Simulation summary

Compound; Space group; Method; V/N [Å³ per atom]
CaPt2Ga2; I4/mmm; PET-OMat-S (machine-learned potential); 19.7
RhCu3; I4/mmm; DFT (PBEsol); 12.0